Computed values

gaseous Mn(SiH3)(CO)4⁺ (doublet, rearranged, cation of: tetracarbonyl(silyl)manganese) was studied in r2SCAN-D4//ωB97X-D3(BJ), where its quartet-state electronic energy with respect to the doublet state equals 0.94 eV.
Within PBE0-D3(BJ)//ωB97X-D3(BJ), gaseous CoCp(CO)(thf)⁺ (doublet, cation of: carbonyl(cyclopentadienyl)(tetrahydrofuran)cobalt) is found to have a quartet-state electronic energy with respect to the doublet state of 0.40 eV.
gaseous Pd(OH)(hfac)⁺ (doublet, cation of: (hexafluoroacetylacetonato)(hydroxo)palladium) was studied in r2SCAN-D4//ωB97X-D3(BJ), where its quartet-state electronic energy with respect to the doublet state equals 1.07 eV.